With PBEsol on HSE06 geometries, we obtain for Al on Hf's site next to F on O's site in HfO2 (Pca21) (charge +1, spin 1/2, on the O site with 3 Hf at a mean 2.10 Å, about C1 symmetry, nucleus: Hf with 7 O at 2.08 to 2.24 Å, 3.6 Å from the atom with the most spin) (remark: a lower, rearranged state exists; the electron may be partly the host's own) a spin density integrated over the atom's Voronoi cell of -0.001 electrons.

With r²SCAN on HSE06 geometries, we obtain for the complex formed by magnesium on the silicon site and sulfur on the carbon site in 4H-carborundum (P6₃mc) (4H polytype, charge +1, spin 1/2, on the quasi-cubic site of C and the quasi-cubic site of Si, about C1 symmetry, nucleus: C with 4 Si at 1.88 to 1.90 Å, 2.84 Å from the atom with the most spin) a spin density integrated over the atom's Voronoi cell of 0.089 electrons.